Calculated properties

the AB-type thermal ALD process for Ir on Ir(211) (A = [Ir(chd)(EtCp)], B = O2) (doses: 10 Pa for 2 s then 100 Pa for 10 s, with 5 s purges, chd: 1,3-cyclohexadiene) was studied in a mean-field microkinetic model on rev-vdW-DF2 (worse than guessing on published processes) (remark: this model missed its lab check; every site acts as a step edge in the model; the precursor already loosens a ligand as it lands; the model has no sink for the precursor's carbon, so any that stays limits growth; crowding rests on a rough rule; no growth of Ir, with solid IrO2 favoured; that may be false, as this functional puts deposition too far uphill), where its net Ir growth per cycle (200 °C) equals 0.00 atoms/nm².